{"compound": "non-crystalline Ga2O3", "system": "one N2 molecule, at one cell's bottleneck, in a ring of 5 Ga and 5 O atoms, centred 1.68 Å from the nearest atom of the undisturbed glass, closest contact N to O 2.17 Å, at the transition state", "method": "r2SCAN+rVV10", "remark": "a learned potential made the glass; for the intact gas, which may also react with the glass; a lower path may be missing", "rigid-host harmonic ω_max of the guest [cm⁻¹]": 2340, "harmonic wavenumber ν̃ of the 2nd highest guest mode in a rigid glass matrix [cm⁻¹]": 420, "3rd largest harmonic wavenumber of the guest species with the host immobilized [cm⁻¹]": 390, "harmonic wavenumber ν̃ of the 4th highest guest mode in a rigid glass matrix [cm⁻¹]": 350, "harmonic wavenumber ν̃ of the 5th highest guest mode in a rigid glass matrix [cm⁻¹]": 270}
{"compound": "amorphous SiOₓ with x = 1.5 (modelled as Si44O66)", "system": "one triplet O2 molecule, at one cell's bottleneck, in a ring of 6 Si and 6 O atoms, centred 1.99 Å from the nearest atom of the undisturbed glass, closest contact O to O 2.37 Å, at the transition state", "method": "r2SCAN+rVV10", "remark": "the glass is a bond-switching model; the search can miss sites where the gas takes an electron or reacts", "rigid-host harmonic ω_max of the guest [cm⁻¹]": 1530, "harmonic wavenumber ν̃ of the 2nd highest guest mode in a rigid glass matrix [cm⁻¹]": 330, "3rd largest harmonic wavenumber of the guest species with the host immobilized [cm⁻¹]": 270, "harmonic wavenumber ν̃ of the 4th highest guest mode in a rigid glass matrix [cm⁻¹]": 230, "harmonic wavenumber ν̃ of the 5th highest guest mode in a rigid glass matrix [cm⁻¹]": 210}